{"formula": "BaAu2SnSe3S", "sg": "P1", "xc": "r²SCAN+rVV10 shifted to the HSE06 gap", "calculated onset–gap separation (E_onset − E_gap) [eV]": 0.90, "direct optical absorption onset E_onset at 10 μm⁻¹ [eV]": 2.49, "direct-transition absorption coefficient α(589 nm) [per μm]": 0.55, "theoretical maximum power conversion efficiency of a 0.5 μm thick solar cell from direct absorption [%]": 12.9}
{"formula": "chalcopyrite lithium gallium telluride", "sg": "I-42d", "xc": "r²SCAN+rVV10 shifted to the HSE06 gap", "calculated onset–gap separation (E_onset − E_gap) [eV]": 0.25, "direct optical absorption onset E_onset at 10 μm⁻¹ [eV]": 2.97, "direct-transition absorption coefficient α(589 nm) [per μm]": 0.00, "theoretical maximum power conversion efficiency of a 0.5 μm thick solar cell from direct absorption [%]": 7.6}
{"formula": "AgAsS2", "sg": "Cc", "xc": "r²SCAN shifted to the HSE06 gap", "calculated onset–gap separation (E_onset − E_gap) [eV]": 0.19, "direct optical absorption onset E_onset at 10 μm⁻¹ [eV]": 2.58, "direct-transition absorption coefficient α(589 nm) [per μm]": 0.00, "theoretical maximum power conversion efficiency of a 0.5 μm thick solar cell from direct absorption [%]": 16.4}
{"formula": "cesium samarium mercury telluride (CsSmHgTe3)", "sg": "Cmcm", "xc": "r²SCAN+rVV10 shifted to the HSE06 gap", "remark": "4f levels left out", "calculated onset–gap separation (E_onset − E_gap) [eV]": 0.18, "direct optical absorption onset E_onset at 10 μm⁻¹ [eV]": 2.66, "direct-transition absorption coefficient α(589 nm) [per μm]": 3.3, "theoretical maximum power conversion efficiency of a 0.5 μm thick solar cell from direct absorption [%]": 23.7}
{"formula": "strontium lead telluride (Sr3PbTe4)", "sg": "P4/mmm", "xc": "r²SCAN+rVV10 shifted to the HSE06 gap", "calculated onset–gap separation (E_onset − E_gap) [eV]": 0.02, "direct optical absorption onset E_onset at 10 μm⁻¹ [eV]": 2.18, "direct-transition absorption coefficient α(589 nm) [per μm]": 5.4, "theoretical maximum power conversion efficiency of a 0.5 μm thick solar cell from direct absorption [%]": 25.2}
{"formula": "AgO2F2", "sg": "C2/m", "xc": "r²SCAN+rVV10 shifted to the HSE06 gap", "calculated onset–gap separation (E_onset − E_gap) [eV]": 0.23, "direct optical absorption onset E_onset at 10 μm⁻¹ [eV]": 2.97, "direct-transition absorption coefficient α(589 nm) [per μm]": 0.00, "theoretical maximum power conversion efficiency of a 0.5 μm thick solar cell from direct absorption [%]": 11.0}
{"formula": "HgCu2GeSe2S2", "sg": "Fmm2", "xc": "r²SCAN shifted to the HSE06 gap", "calculated onset–gap separation (E_onset − E_gap) [eV]": 0.03, "direct optical absorption onset E_onset at 10 μm⁻¹ [eV]": 1.78, "direct-transition absorption coefficient α(589 nm) [per μm]": 16, "theoretical maximum power conversion efficiency of a 0.5 μm thick solar cell from direct absorption [%]": 26.5}
{"formula": "K6O2IBr", "sg": "P4/mmm", "xc": "r²SCAN+rVV10 shifted to the HSE06 gap", "calculated onset–gap separation (E_onset − E_gap) [eV]": 0.04, "direct optical absorption onset E_onset at 10 μm⁻¹ [eV]": 5.06, "direct-transition absorption coefficient α(589 nm) [per μm]": 0.00, "theoretical maximum power conversion efficiency of a 0.5 μm thick solar cell from direct absorption [%]": 14.7}
{"formula": "N2H8OsBr6", "sg": "I4/mmm", "xc": "r²SCAN+rVV10 shifted to the HSE06 gap", "calculated onset–gap separation (E_onset − E_gap) [eV]": 1.20, "direct optical absorption onset E_onset at 10 μm⁻¹ [eV]": 2.56, "direct-transition absorption coefficient α(589 nm) [per μm]": 0.76, "theoretical maximum power conversion efficiency of a 0.5 μm thick solar cell from direct absorption [%]": 9.0}
{"formula": "barium tin telluride (BaSnTe3)", "sg": "C2/m", "xc": "r²SCAN+rVV10 shifted to the HSE06 gap", "calculated onset–gap separation (E_onset − E_gap) [eV]": 0.28, "direct optical absorption onset E_onset at 10 μm⁻¹ [eV]": 1.59, "direct-transition absorption coefficient α(589 nm) [per μm]": 24, "theoretical maximum power conversion efficiency of a 0.5 μm thick solar cell from direct absorption [%]": 24.6}
{"formula": "bismuth ruthenium oxide (BiRuO4)", "sg": "Pc", "xc": "r²SCAN shifted to the HSE06 gap", "calculated onset–gap separation (E_onset − E_gap) [eV]": 0.16, "direct optical absorption onset E_onset at 10 μm⁻¹ [eV]": 1.50, "direct-transition absorption coefficient α(589 nm) [per μm]": 50, "theoretical maximum power conversion efficiency of a 0.5 μm thick solar cell from direct absorption [%]": 28.0}
{"formula": "C13H11ClN2O2", "sg": "P-1", "xc": "r²SCAN+rVV10 shifted to the HSE06 gap", "calculated onset–gap separation (E_onset − E_gap) [eV]": 0.03, "direct optical absorption onset E_onset at 10 μm⁻¹ [eV]": 3.03, "direct-transition absorption coefficient α(589 nm) [per μm]": 0.00, "theoretical maximum power conversion efficiency of a 0.5 μm thick solar cell from direct absorption [%]": 11.5}
{"formula": "cadmium beryllium selenide (CdBeSe2)", "sg": "P-4m2", "xc": "r²SCAN shifted to the HSE06 gap", "calculated onset–gap separation (E_onset − E_gap) [eV]": 0.05, "direct optical absorption onset E_onset at 10 μm⁻¹ [eV]": 3.71, "direct-transition absorption coefficient α(589 nm) [per μm]": 0.00, "theoretical maximum power conversion efficiency of a 0.5 μm thick solar cell from direct absorption [%]": 11.4}
{"formula": "LaMgAuTe3", "sg": "P21/m", "xc": "r²SCAN+rVV10 shifted to the HSE06 gap", "calculated onset–gap separation (E_onset − E_gap) [eV]": 0.07, "direct optical absorption onset E_onset at 10 μm⁻¹ [eV]": 2.10, "direct-transition absorption coefficient α(589 nm) [per μm]": 10, "theoretical maximum power conversion efficiency of a 0.5 μm thick solar cell from direct absorption [%]": 11.9}
{"formula": "Rb3Pb2NpS6", "sg": "C2/m", "xc": "r²SCAN+rVV10 shifted to the HSE06 gap", "calculated onset–gap separation (E_onset − E_gap) [eV]": 0.08, "direct optical absorption onset E_onset at 10 μm⁻¹ [eV]": 2.34, "direct-transition absorption coefficient α(589 nm) [per μm]": 7.0, "theoretical maximum power conversion efficiency of a 0.5 μm thick solar cell from direct absorption [%]": 28.7}
{"formula": "C15H7N3S2", "sg": "P2_1/m", "xc": "r²SCAN+rVV10 shifted to the HSE06 gap", "calculated onset–gap separation (E_onset − E_gap) [eV]": 0.01, "direct optical absorption onset E_onset at 10 μm⁻¹ [eV]": 2.46, "direct-transition absorption coefficient α(589 nm) [per μm]": 0.00, "theoretical maximum power conversion efficiency of a 0.5 μm thick solar cell from direct absorption [%]": 11.9}
{"formula": "lithium thallium selenide (LiTlSe2)", "sg": "I-42d", "xc": "r²SCAN+rVV10 shifted to the HSE06 gap", "calculated onset–gap separation (E_onset − E_gap) [eV]": 0.03, "direct optical absorption onset E_onset at 10 μm⁻¹ [eV]": 2.37, "direct-transition absorption coefficient α(589 nm) [per μm]": 6.7, "theoretical maximum power conversion efficiency of a 0.5 μm thick solar cell from direct absorption [%]": 28.2}
{"formula": "Ba2CmMoO6", "sg": "P-1", "xc": "r²SCAN+U shifted to the HSE06 gap", "calculated onset–gap separation (E_onset − E_gap) [eV]": 0.80, "direct optical absorption onset E_onset at 10 μm⁻¹ [eV]": 2.76, "direct-transition absorption coefficient α(589 nm) [per μm]": 3.8, "theoretical maximum power conversion efficiency of a 0.5 μm thick solar cell from direct absorption [%]": 17.4}
{"formula": "potassium yttrium neptunium telluride (K3YNp2Te6)", "sg": "C2/m", "xc": "r²SCAN+rVV10 shifted to the HSE06 gap", "calculated onset–gap separation (E_onset − E_gap) [eV]": 0.23, "direct optical absorption onset E_onset at 10 μm⁻¹ [eV]": 2.20, "theoretical maximum power conversion efficiency of a 0.5 μm thick solar cell from direct absorption [%]": 20.6}
{"formula": "barium plutonium oxide (Ba2PuO5)", "sg": "C2/c", "xc": "r²SCAN shifted to the HSE06 gap", "calculated onset–gap separation (E_onset − E_gap) [eV]": 0.30, "direct optical absorption onset E_onset at 10 μm⁻¹ [eV]": 4.09, "direct-transition absorption coefficient α(589 nm) [per μm]": 0.00, "theoretical maximum power conversion efficiency of a 0.5 μm thick solar cell from direct absorption [%]": 4.6}
{"formula": "Sr3Ge2As4", "sg": "P2_1/c", "xc": "r²SCAN+rVV10 shifted to the HSE06 gap", "calculated onset–gap separation (E_onset − E_gap) [eV]": 0.27, "direct optical absorption onset E_onset at 10 μm⁻¹ [eV]": 1.96, "direct-transition absorption coefficient α(589 nm) [per μm]": 16, "theoretical maximum power conversion efficiency of a 0.5 μm thick solar cell from direct absorption [%]": 24.5}
{"formula": "strontium europium telluride (Sr2EuTe3)", "sg": "P-3m1", "xc": "r²SCAN+rVV10 shifted to the HSE06 gap", "calculated onset–gap separation (E_onset − E_gap) [eV]": 0.27, "direct optical absorption onset E_onset at 10 μm⁻¹ [eV]": 1.94, "direct-transition absorption coefficient α(589 nm) [per μm]": 11, "theoretical maximum power conversion efficiency of a 0.5 μm thick solar cell from direct absorption [%]": 21.1}
{"formula": "Na3Ca2WO6", "sg": "C2/m", "xc": "r²SCAN+U shifted to the HSE06 gap", "calculated onset–gap separation (E_onset − E_gap) [eV]": 0.20, "direct optical absorption onset E_onset at 10 μm⁻¹ [eV]": 4.56, "direct-transition absorption coefficient α(589 nm) [per μm]": 2.0, "theoretical maximum power conversion efficiency of a 0.5 μm thick solar cell from direct absorption [%]": 7.1}
{"formula": "RbGeVSe3", "sg": "P21/m", "xc": "r²SCAN+rVV10 shifted to the HSE06 gap", "calculated onset–gap separation (E_onset − E_gap) [eV]": 0.16, "direct optical absorption onset E_onset at 10 μm⁻¹ [eV]": 1.43, "direct-transition absorption coefficient α(589 nm) [per μm]": 23, "theoretical maximum power conversion efficiency of a 0.5 μm thick solar cell from direct absorption [%]": 0.2}